Calculated properties

orthorhombic Ag₃AuF₈ [C222, #21] / r²SCAN / maximum sphere-projected spin moment: 0.33 Bohr magnetons
rhombohedral Na₂RhTeO₆ [R3, #146] / r²SCAN / maximum sphere-projected spin moment: 0.50 Bohr magnetons
trigonal RbInVCl₆ [P3̄1c, #163] / r²SCAN+U+rVV10 / maximum sphere-projected spin moment: 2.47 Bohr magnetons
orthorhombic Gd₃ReO₇ [Cmcm, #63] / r²SCAN / maximum sphere-projected spin moment: 6.87 Bohr magnetons / mean spin-splitting energy over the uppermost 1 eV of the occupied bands: 0.010 eV / average spin splitting in the lowest 1 eV of unoccupied states: 0.003 eV / energy by which the best altermagnetic configuration is favored over the best non-altermagnetic one: 0.2 meV per magnetic atom
cubic ScCoCuGa [F4̄3m, #216] / r²SCAN / maximum sphere-projected spin moment: 1.62 Bohr magnetons
HfZr2Mn8Al [P3m1] / r²SCAN / maximum sphere-projected spin moment: 3.23 Bohr magnetons
monoclinic MnS₃O₉ [Cc, #9] / r²SCAN+U / maximum sphere-projected spin moment: 4.23 Bohr magnetons / mean spin-splitting energy over the uppermost 1 eV of the occupied bands: 0.020 eV / average spin splitting in the lowest 1 eV of unoccupied states: 0.015 eV / energy by which the best altermagnetic configuration is favored over the best non-altermagnetic one: 0.6 meV per magnetic atom
CrTe5 [P2/m] / r²SCAN+rVV10 / maximum sphere-projected spin moment: 3.07 Bohr magnetons